HSE gives BAlIn₂N₃P (Amm2) (remark: doubtful: it includes the strain energy of another functional's geometry) a mixing energy relative to BAl₃N₃P and BIn₃N₃P in the Amm2 structure of 64.12 meV/atom.